Computed values

crystal	functional	remark	result
tetragonal TeO2(110) with an orthorhombic GeSe(100) overlayer, lattice match 2	r2SCAN+rVV10	-	work of separation 0.233 J/m2; shortest interatomic distance across the interface 2.68 Å; interface dipole 0.0689 eV
AlRe on amorphous HfO2	r2SCAN	a learned potential made the glass	Φm,vac (separated metal slab) 4.21 eV; unrelaxed Wad 2.27 J/m2
Ag/InAlAs2(110)	r2SCAN with HSE06 band edges	this method failed a lab check: a barrier's change between two contacts on one III–V crystal; this method failed a lab check: a barrier's change between two nitrides or other such compounds on Si or Ge	φBn 0.685 eV; φBp 0.675 eV
Pd(111) on top of X1 oxyorthosilicate-type La2SiO5(−101)	r2SCAN+rVV10 with HSE06 band edges	-	φBn 3.44 eV
tetragonal AlInAs2(100) [zincblende (110)] with a tetragonal Bi2O2Te(103) overlayer	r2SCAN+rVV10	-	work of separation 0.918 J/m2; shortest interatomic distance across the interface 1.77 Å; interface dipole -0.447 eV
6H SiC(10-10) with a cubic NbN(100) overlayer	r2SCAN+rVV10	this method failed a lab check: work of separation	work of separation 3.15 J/m2
MoSi2-type OsAl2(110)/cubic Ge(111) junction	r2SCAN+rVV10 with HSE06 band edges	-	valence band offset (film relative to the substrate) -0.355 eV; conduction band offset (film relative to the substrate) 0.00810 eV
rhombohedral La4Ti3O12(0001) with a cubic YH2(111) overlayer	r2SCAN+rVV10	-	shortest interatomic distance across the interface 2.28 Å; interface dipole 0.953 eV
monoclinic GdNbO4(010) with a monoclinic Bi2O3(010) overlayer	r2SCAN+rVV10	-	work of separation 0.544 J/m2; shortest interatomic distance across the interface 2.19 Å; interface dipole -0.944 eV
face-centered cubic Ag(111)/antifluorite K2Te(111) interface	r2SCAN+rVV10 with HSE06 band edges	this method failed a lab check: a barrier's change between two metals on one substrate	φBn 0.922 eV; φBp 1.86 eV
cubic Ge(110) with a rhombohedral SrCN2(01-12) overlayer	r2SCAN+rVV10	-	work of separation 0.791 J/m2; shortest interatomic distance across the interface 2.23 Å; interface dipole -2.98 eV
tetragonal CdSnP2(100) with a fcc Cu(100) overlayer	r2SCAN+rVV10	this method failed a lab check: work of separation	work of separation 1.95 J/m2
monoclinic Al2O3(100) with a rutile RuO2(101) overlayer	r2SCAN+rVV10	this method failed a lab check: work of separation	work of separation 1.11 J/m2
bilayer with MoS2 on top of BiClTe	HSE06 with r2SCAN's spin-orbit shift	-	computed band gap of the bottom layer 1.54 eV; computed band gap of the top layer 2.07 eV
Fm-3m Ag(111) on Fm-3m CeO2(111)	r2SCAN+rVV10	-	shortest interatomic distance across the interface 2.33 Å; interface dipole 0.0326 eV
R-3m KLuS2(10-14) on F-43m CuBr(110)	r2SCAN+rVV10 with HSE06 band edges	-	valence band offset (film relative to the substrate) -0.601 eV; conduction band offset (film relative to the substrate) 0.494 eV